Simulation summary

Mn₄CrO₈ (manganese chromium oxide) in C2/m, Co replacing Mn (site 2 of 3), 1 in every 8 substituted by r2SCAN+rVV10 (remark: not the ground state) -> near-Fermi-level density of states (DOS, window half-width ≈ 0.4 eV) 0.127 states/eV per atom, near-E_F spin polarization -6.37 %, cell spin magnetic moment 33.6 μ_B, maximum local spin moment 4.131 μ_B
LaAg₂Al₃ intermetallic in P6/mmm, neutral Al antisite on the Ag site, supercell of 36 atoms by BLYP -> near-Fermi-level density of states (DOS, window half-width ≈ 0.4 eV) 0.366 states/eV per atom
Ta4W3 in R-3m by r2SCAN+SOC -> near-Fermi-level density of states (DOS, window half-width ≈ 0.4 eV) 0.814 states/eV per atom
MgYPt6 in P4/mmm by DFT (PBEsol) -> near-Fermi-level density of states (DOS, window half-width ≈ 0.4 eV) 0.717 states/eV per atom
Sr₂CuO₃ (strontium copper oxide) in Immm, La replacing Sr, 1 in every 10 substituted by r2SCAN meta-GGA -> near-Fermi-level density of states (DOS, window half-width ≈ 0.4 eV) 0.170 states/eV per atom
Cu3Au-type SnNi₃, Ag replacing Sn, 1 in every 8 substituted by DFT-LDA -> near-Fermi-level density of states (DOS, window half-width ≈ 0.4 eV) 1.087 states/eV per atom
TiMo₆Co intermetallic in C2/m, neutral Ti antisite on the Mo site (next to 3 Co, 10 Mo and 1 Ti), supercell of 24 atoms by HSE06 hybrid DFT -> near-Fermi-level density of states (DOS, window half-width ≈ 0.4 eV) 0.551 states/eV per atom, near-E_F spin polarization 12.76 %, cell spin magnetic moment 6.333 μ_B, maximum local spin moment 2.103 μ_B
AuAg2Sn in I-4m2, In substituting for Ag (site 1 of 2), 1 in 16 by r2SCAN meta-GGA -> near-Fermi-level density of states (DOS, window half-width ≈ 0.4 eV) 0.328 states/eV per atom